First-principles data

formula, symmetry, theory, result
Ta₃PdAu, I4mm, r²SCAN, ρλ figure of merit along the worst transport axis 34.9 ×10⁻¹⁶ Ω m²
Sr₃CaSi₈, R32, r²SCAN, ρλ figure of merit along the worst transport axis 179 ×10⁻¹⁶ Ω m²
Ac₄Ni₃FeO₁₂, P1̄, r2SCAN+U, ρλ figure of merit along the worst transport axis 55.6 ×10⁻¹⁶ Ω m²; spin polarisation of the current 100 %
Li₆Tl₃In, P2₁/m, r²SCAN, ρλ figure of merit along the worst transport axis 19.0 ×10⁻¹⁶ Ω m²